Simulation summary

Formula & System & Method & Remark & Result \\
\hline
Cu solute at the (112̄3)[11̄00] STGB in hcp Ru & occupying Ru lattice sites, 3.63 solutes per nm² & LAK + Landauer transport & the same calculation in r2SCAN missed its lab check on pure metals' clean boundaries; may not be converged & impurity-induced excess boundary resistance (resistance × area) -0.014 fΩ m²; areal resistance 0.643 fΩ m²; mean reflection coefficient for electrons 52.9 %; conductance per area from the Landauer formula 0.8228 ×10¹⁵ S/m² \\
O at the asymmetric 52.2° grain boundary (3 -4 0)/(2 -11 10) (Σ75) in CsCl-type NiAl & lowest arrangement found, 4.88 solute atoms per nm² & r²SCAN + Landauer transport & this method missed its lab check on pure metals' clean boundaries; the solute changed the boundary's structure; a lower structure may exist; may not be converged & impurity-induced excess boundary resistance (resistance × area) 0.564 fΩ m²; areal resistance 1.29 fΩ m²; electron reflection coefficient R (mean), (3 4̄ 0) side incidence 56.8 %; electron reflection coefficient R (mean), (2 1̄1 10) side incidence 57.2 %; conductance per area from the Landauer formula 0.4430 ×10¹⁵ S/m² \\
Ta at the Σ5 [001] symmetric tilt grain boundary with (210) boundary plane in fcc Cu & occupying Cu lattice sites, 3.5 solutes per nm² & r²SCAN + Landauer transport & this method missed its lab check on pure metals' clean boundaries; may not be converged & impurity-induced excess boundary resistance (resistance × area) 0.534 fΩ m²; areal resistance 0.676 fΩ m²; mean reflection coefficient for electrons 43.9 %; conductance per area from the Landauer formula 0.6496 ×10¹⁵ S/m² \\
Mn at the Σ5 [001] symmetric tilt grain boundary with (210) boundary plane in fcc Rh & occupying Rh lattice sites, 1.24 solutes per nm² & PBEsol + Landauer transport & the same calculation in r2SCAN missed its lab check on pure metals' clean boundaries; what a magnetic solute adds depends strongly on the functional; may not be converged & impurity-induced excess boundary resistance (resistance × area) 0.040 fΩ m²; areal resistance 0.357 fΩ m²; mean reflection coefficient for electrons 45.5 %; conductance per area from the Landauer formula 1.275 ×10¹⁵ S/m² \\
symmetric Σ5 [001] tilt grain boundary on the (210) plane of CsCl-type RuAl containing Al in place of Ru & 0.84 solute atoms/nm² & PBEsol + Landauer transport & the same calculation in r2SCAN missed its lab check on pure metals' clean boundaries; may not be converged & impurity-induced excess boundary resistance (resistance × area) 0.35 fΩ m²; areal resistance 2.05 fΩ m²; mean reflection coefficient for electrons 73.2 %; conductance per area from the Landauer formula 0.3580 ×10¹⁵ S/m² \\
C impurity atom in an interstitial site of the asymmetric 33.6° Σ33 (2̄ 1̄3 5)/(3̄ 3̄ 2) GB in bcc Mo & MLIP stability rank 40/76 (rank 1 most stable), solute coverage 0.72 atoms/nm² & LAK + Landauer transport & the same calculation in r2SCAN missed its lab check on pure metals' clean boundaries & impurity-induced excess boundary resistance (resistance × area) 0.069 fΩ m²; areal resistance 0.955 fΩ m²; electron reflection coefficient R (mean), (2̄ 1̄3 5) side incidence 53.1 %; electron reflection coefficient R (mean), (3̄ 3̄ 2) side incidence 52.6 %; conductance per area from the Landauer formula 0.5531 ×10¹⁵ S/m² \\
fcc Ir Σ9 (221)[11̄0] symmetrical tilt grain boundary containing Si & interstitial, 1.13 solute atoms/nm² & PBEsol with spin–orbit coupling + Landauer transport & the same calculation in r2SCAN missed its lab check on pure metals' clean boundaries; may not be converged & impurity-induced excess boundary resistance (resistance × area) 0.031 fΩ m²; areal resistance 0.702 fΩ m²; mean reflection coefficient for electrons 56.8 %; conductance per area from the Landauer formula 0.8091 ×10¹⁵ S/m² \\
interstitial C at the Σ5 (310)[001] symmetric tilt grain boundary in fluorite CoSi2 & 1.12 solute atoms/nm² & PBEsol + Landauer transport & the same calculation in r2SCAN missed its lab check on pure metals' clean boundaries; a lower structure may exist; may not be converged & impurity-induced excess boundary resistance (resistance × area) 0.83 fΩ m²; areal resistance 3.05 fΩ m²; mean reflection coefficient for electrons 71.2 %; conductance per area from the Landauer formula 0.2331 ×10¹⁵ S/m² \\